{"compound": "(CH₈N₅)(C₄N₅)", "space_group": "P2₁", "method": "GGA-PBEsol", "magnetic moment [Bohr magnetons per atom]": 0.00}
{"compound": "SnRu", "space_group": "P2₁3", "system": "temperature: 300, grain: 50, mass of: Sn, mass: 72.6", "method": "Boltzmann equation in r2SCAN, with Sn's mass set to 72.6", "r2SCAN Boltzmann-transport lattice thermal conductivity κ_lat at 300 K, averaged over x, y and z, with the mass of one element artificially changed [W/mK]": 5.40, "maximum directional κ_L at 300 K from the r2SCAN phonon Boltzmann transport equation with one element's mass modified [W/mK]": 5.40, "lowest directional κ_L at 300 K (r2SCAN, phonon BTE, mass of one element altered) [W/mK]": 5.40, "r2SCAN-BTE phonon thermal conductivity anisotropy factor (highest/lowest direction) at 300 K after changing the atomic mass of one element": 1.00, "direction-averaged κ_L at 300 K without isotope scattering (r2SCAN phonon BTE, modified atomic mass for one element) [W/mK]": 5.55, "mean relative phonon linewidth at 300 K (BTE, r2SCAN, one element's mass changed) [%]": 1.02}
{"compound": "TiSi2O6", "space_group": "C2/c", "method": "HSE06, of the electrons alone, at long wavelengths", "Δn": 0.073, "index of refraction": 1.787}
{"compound": "GaCd₂AgSe₄", "space_group": "Cm", "method": "G₀W₀@r2SCAN (with r2SCAN's spin-orbit coupling added)", "calculated direct QP gap (G₀W₀+SOC) [eV]": 0.49, "calculated difference between the direct and fundamental band gaps (G0W0+SOC) [eV]": 0.00}
{"compound": "Sr4GaSi3", "space_group": "Pmm2", "method": "r2SCAN meta-GGA", "shear modulus of elasticity [GPa]": 33, "Young's modulus [GPa]": 78}
{"compound": "SnAs4O12", "space_group": "Pbcn", "method": "r2SCAN meta-GGA", "enthalpy of formation [eV per atom]": -1.27}
{"compound": "Mo₃AlMgLiO₁₂", "space_group": "R3̄", "system": "(011̄5) surface plane", "method": "r2SCAN meta-GGA", "E_surf [J m⁻²]": 0.51}
{"compound": "SnSc₂Te₄", "space_group": "C2/m", "method": "vdW-DF3-opt2", "volumetric mass density [g/cm^3]": 5.40, "energy relative to the most stable decomposition products [meV/atom]": 46, "DOS at the Fermi level [per eV per atom]": 0.05}